At the PBEsol level, WN (space group P63mc, hexagonal) (-0.8% (0001) biaxial strain) shows an electronic density of states near the Fermi level (within about 0.4 eV) of 0.402 states/eV per atom and an average in-plane normal stress (+ tensile, − compressive) of -5.263 GPa.
According to r2SCAN, CuSiP2 (space group Ima2, orthorhombic) has an electronic density of states near the Fermi level (within about 0.4 eV) of 0.291 states/eV per atom.
According to HSE06, CoNiAlSi2 (space group Pm, monoclinic) has an electronic density of states near the Fermi level (within about 0.4 eV) of 0.160 states/eV per atom.
At the HSE06 level, Mn5Ga2Ge (space group I-4m2) (+2% biaxial strain in the (001) plane) (remark: not the ground state) shows an electronic density of states near the Fermi level (within about 0.4 eV) of 0.392 states/eV per atom and a largest on-site spin moment of 4.466 μB.